DFT results

r2SCAN+rVV10 gives K₂BrCl₈ (space group P1̄) an effective electron mass at 2° to the a direction of 2.3 m_0, an electron effective mass in a direction tilted 17 degrees from the perpendicular to the ab plane of 20 m_0 and a me* at 17° from b of 30 m_0.